Computed values

- diamond cubic Si (Fd-3m), substitutional Pt dopant paired with an O interstitial, in its lowest form at each charge: HSE (remark: a charge isn't stable at this strain) Ev-referenced 0/-1 charge-state transition energy at -2% biaxial strain in the (001) plane, most favourable orientation 0.944 eV